First-principles data

## diffusion of the Ru self-interstitial along the Σ9 (221)[1-10] symmetric tilt grain boundary in CsCl-type RuAl
RPBE results
remark: not checked against measurements
segregation energy referenced to the identical defect in bulk RuAl (negative values favor segregation): -3.88 eV